crystal; space group; system; theory; specific surface energy [J/m²]
PdHfAs; P-62m, #189; (10-10)-oriented surface, 11.5 Å thick film; DFT-PBEsol; 1.74
NbW3; Fm-3m; (110) surface, 6.7 Å film; PET-OMAD-S (machine-learned potential); 3.23
AgNbHf; P4/nmm, #129; (100)-oriented surface, 8.5 Å thick film; DFT (r2SCAN); 2.03
Al3RuSc2; P63/mmc, #194; (10-10)-oriented surface, 4.6 Å thick film; DFT (r2SCAN); 1.49